Simulation summary

[DFT-r2SCAN] H at the Σ11 (113)[1-10] symmetric tilt grain boundary in fcc Al, solute in interstitial positions, 1.08 per nm² of boundary area: nearest-neighbour H–Al spacing (minimum) = 1.74 angstrom, increase in normal expansion over the pure, solute-free grain boundary = 0.03 angstrom